Simulation summary

compound  symmetry  system  theory  remark  result  measured
D022 VPt3  -  -  HSE06  -  D(E) averaged from about 0.4 eV below to about 0.4 eV above E_F 0.595 states/eV per atom; spin polarization near the Fermi level 40.98 %; maximum spin magnetic moment on a single atom 1.879 μB  VPt3 (phase not stated): ordered moment = 1 μB (for V, 1.7 K, atomically ordered)
orthorhombic HfPdAu2  Pmmn  point defect Hf_Au (q = 0), supercell of 32 atoms  r2SCAN  -  D(E) averaged from about 0.4 eV below to about 0.4 eV above E_F 0.425 states/eV per atom  -
tetragonal Y4Au3Zn  P4/mmm  -  WC  -  D(E) averaged from about 0.4 eV below to about 0.4 eV above E_F 0.737 states/eV per atom  -
Nb2Ti3C5  R-3m  neutral C vacancy (site 2 of 3), 40-atom cell  HSE06  -  D(E) averaged from about 0.4 eV below to about 0.4 eV above E_F 0.225 states/eV per atom  -
Ba4Au5Ge3  Cm  neutral Au vacancy (next to 3 Ge), 36-atom cell  PBEsol  -  D(E) averaged from about 0.4 eV below to about 0.4 eV above E_F 0.421 states/eV per atom  -
monoclinic TiNi2Te3  P2_1/m  point defect Ti_Ni (q = 0) (8-fold site), supercell of 24 atoms  LDA  -  D(E) averaged from about 0.4 eV below to about 0.4 eV above E_F 0.645 states/eV per atom  -
hexagonal Mg2Sc3Pd3  P6_3/mcm  -  OFR2  -  D(E) averaged from about 0.4 eV below to about 0.4 eV above E_F 0.752 states/eV per atom  -
Ba2SrAg2  P4/mbm  neutral Ag vacancy, 30-atom cell  r2SCAN  -  D(E) averaged from about 0.4 eV below to about 0.4 eV above E_F 0.796 states/eV per atom  -
rhombohedral Sn2Te3  R-3m  -  rVV10  -  D(E) averaged from about 0.4 eV below to about 0.4 eV above E_F 0.607 states/eV per atom  -
orthorhombic TaNb2WSe8  Imm2  point defect V_Se (q = 0) (site 2 of 4), supercell of 24 atoms  HSE12s  doubtful: the cell's symmetry or starting geometry may have kept it from a lower structure  D(E) averaged from about 0.4 eV below to about 0.4 eV above E_F 0.327 states/eV per atom  -
tetragonal ScAl2Si  P4/mmm  point defect Sn_Al, site fraction 1/16  HISS  -  D(E) averaged from about 0.4 eV below to about 0.4 eV above E_F 0.312 states/eV per atom  -
tetragonal MgPt2In  P4/mmm  -  optB88-vdW  -  D(E) averaged from about 0.4 eV below to about 0.4 eV above E_F 0.309 states/eV per atom  -
NpP  Fm-3m  -  HSE06  -  D(E) averaged from about 0.4 eV below to about 0.4 eV above E_F 0.553 states/eV per atom; spin polarization near the Fermi level 51.05 %; maximum spin magnetic moment on a single atom 3.178 μB  ordered moment = 2.3 μB (NaCl type, for Np, larger of two moments in 3+3- structure)
orthorhombic WPt2Ge3  Pmc2_1  point defect V_Ge (q = 0) (next to 2 Ge, 5 Pt and 1 W), supercell of 24 atoms  HSE12  -  D(E) averaged from about 0.4 eV below to about 0.4 eV above E_F 0.226 states/eV per atom  -
cubic Cr2GaSe4  Fd-3m  point defect V_Ga (q = 0), supercell of 28 atoms  HSE06  -  D(E) averaged from about 0.4 eV below to about 0.4 eV above E_F 0.096 states/eV per atom; spin polarization near the Fermi level 66.48 %; total magnetization of the cell 24.69 μB; maximum spin magnetic moment on a single atom 3.176 μB  -
orthorhombic YVO3  -  point defect As_O (4-fold site), site fraction 1/24  PBEsol  -  D(E) averaged from about 0.4 eV below to about 0.4 eV above E_F 0.476 states/eV per atom; spin polarization near the Fermi level 95.52 %; total magnetization of the cell 15 μB; maximum spin magnetic moment on a single atom 1.501 μB  -
Ta3Nb5N6  Amm2  -  TM  -  D(E) averaged from about 0.4 eV below to about 0.4 eV above E_F 0.368 states/eV per atom  -
monoclinic La5Pd5Zn2  C2/m  point defect Pd_Zn (q = 0), supercell of 36 atoms  HSEsol  -  D(E) averaged from about 0.4 eV below to about 0.4 eV above E_F 0.521 states/eV per atom  -
tetragonal YAu2Al4Si  P4/nmm  -  r2SCAN-L  -  D(E) averaged from about 0.4 eV below to about 0.4 eV above E_F 0.219 states/eV per atom  -
V5S4  I4/m  Ru substituting for V (7-fold site), 20% Ru  optB88-vdW  -  D(E) averaged from about 0.4 eV below to about 0.4 eV above E_F 0.706 states/eV per atom  -
Zr6CN2  P-31m  neutral N vacancy, 27-atom cell  PBEsol  -  D(E) averaged from about 0.4 eV below to about 0.4 eV above E_F 0.858 states/eV per atom  -
trigonal K3HfTa2O9  P-3m1  point defect W_Ta, site fraction 1/6  r2SCAN+D3(BJ)-ATM+SOC  -  D(E) averaged from about 0.4 eV below to about 0.4 eV above E_F 0.362 states/eV per atom  -
Sc4GeSe3  I4/mmm  neutral Ge vacancy, 32-atom cell  r2SCAN  -  D(E) averaged from about 0.4 eV below to about 0.4 eV above E_F 0.513 states/eV per atom  -
trigonal Sr3Ta2TiO9  P-3m1  -  LDA  -  D(E) averaged from about 0.4 eV below to about 0.4 eV above E_F 0.224 states/eV per atom  -
monoclinic TiNbSi4  C2/m  -  HSEsol  -  D(E) averaged from about 0.4 eV below to about 0.4 eV above E_F 0.326 states/eV per atom  -
tetragonal Sc2CoNiGa10  P4/mmm  -  r2SCAN+SOC  -  D(E) averaged from about 0.4 eV below to about 0.4 eV above E_F 0.309 states/eV per atom  -
Pa3As4  I-43d  Sb substituting for As, 1 in 16  r2SCAN+D4+SOC  -  D(E) averaged from about 0.4 eV below to about 0.4 eV above E_F 1.816 states/eV per atom  -
cubic Fe2NiGa  F-43m  point defect Fe_Ga (q = 0), supercell of 32 atoms  OFR2  -  D(E) averaged from about 0.4 eV below to about 0.4 eV above E_F 0.561 states/eV per atom; spin polarization near the Fermi level -20.62 %; total magnetization of the cell 43.65 μB; maximum spin magnetic moment on a single atom 2.760 μB  -
rhombohedral CoPdO3  R-3  point defect Co_Pd (q = 0), supercell of 40 atoms  LDA  -  D(E) averaged from about 0.4 eV below to about 0.4 eV above E_F 0.715 states/eV per atom; spin polarization near the Fermi level -7.11 %; total magnetization of the cell 2.531 μB; maximum spin magnetic moment on a single atom 2.160 μB  -
gray antimony (Sb)  -  point defect Ti_Sb, site fraction 1/32  PBEsol  -  D(E) averaged from about 0.4 eV below to about 0.4 eV above E_F 0.450 states/eV per atom  -
cubic HgSnBi2  Fm-3m  point defect Ga_Sn, site fraction 1/8  LDA  -  D(E) averaged from about 0.4 eV below to about 0.4 eV above E_F 0.592 states/eV per atom  -
TaRhP  Pnma  S substituting for P, 1 in 8  r2SCAN+SOC  -  D(E) averaged from about 0.4 eV below to about 0.4 eV above E_F 0.509 states/eV per atom  -